When Fr3HF2 (space group P-3m1) is calculated with HLE17, the calculated E_gap is 4.07 eV.
When YLiC (space group F-43m) is calculated with QSGW, the calculated E_gap is 1.73 eV.